{"formula": "monolayer H-MoTe2 on a polar monolayer of α-In2Se3-type Ga2S3", "case": "1×1 on 1×1 cells, the polar layer strained to fit, the polar layer's dipole away from H-MoTe2, which lies on its sixfold side", "xc": "r2SCAN+rVV10", "remark": "not checked against measurements", "calculated bandgap [eV]": 0.32}
{"formula": "SrTiO3 (perovskite, 4 f.u. cell, 1 La in place of Sr, 1 Al in place of Ti)", "case": "lowest arrangement found, (110) film at -2% biaxial strain, space group Pm", "xc": "r2SCAN+rVV10", "remark": "not checked against measurements; for one orientation of the dopants; its symmetry isn't settled", "calculated bandgap [eV]": 2.29}
{"formula": "monoclinic HfO2, space group P21/c, doped with gadolinium (6.25% of cation sites) and containing 1.56% compensating oxygen vacancies", "case": "clamped to the polar phase's (001) plane at +2% biaxial strain, in its own lowest orientation, one quasi-random Hf30Gd2O63 cell", "xc": "HSE06 on r2SCAN+rVV10 geometries", "remark": "not checked against measurements; 4f levels left out", "calculated bandgap (counting any defect levels) [eV]": 5.42}
{"formula": "Ca/Ta co-substituted AlN in the layered hexagonal phase, kept flat, with cation-site fractions of 33.3% and 16.7%, respectively", "case": "stress-free, one quasi-random Al24Ca16Ta8N48 cell", "xc": "HSE06 on r2SCAN+rVV10 geometries", "remark": "this method missed its lab check", "calculated bandgap (counting any defect levels) [eV]": 2.45}
{"formula": "polar Pca2₁ phase of Hf0.5Zr0.5O2 with 9.38 cat.% Cd and compensating vacancies on 4.69% of O sites", "case": "stress-free, one quasi-random Zr15Hf14Cd3O61 cell", "xc": "HSE06 on r2SCAN+rVV10 geometries", "remark": "not checked against measurements; the polar phase is strongly distorted; a more distorted form of the stress-free polar phase is lower", "calculated bandgap (counting any defect levels) [eV]": 4.85}
{"formula": "wurtzite GaN with Lu on 41.7% of the cation sites", "case": "stress-free, one quasi-random Ga28Lu20N48 cell", "xc": "HSE06 on r2SCAN+rVV10 geometries", "remark": "this method missed its lab check", "calculated bandgap (counting any defect levels) [eV]": 3.20}
{"formula": "tetragonal HfO2:Y,Nb (P42/nmc, 6.25% Y and 6.25% Nb relative to all cations)", "case": "clamped to the polar phase's (001) plane at -2% biaxial strain, in its own lowest orientation, one quasi-random Hf28Y2Nb2O64 cell", "xc": "HSE06 on r2SCAN+rVV10 geometries", "remark": "not checked against measurements; the tetragonal cell is distorted, and is tetragonal only on average", "calculated bandgap (counting any defect levels) [eV]": 4.90}
{"formula": "rutile TiO2", "case": "(111) film at -3% biaxial strain, space group Cm", "xc": "HSE06 on r2SCAN+rVV10 geometries", "remark": "not checked against measurements", "calculated bandgap [eV]": 3.46}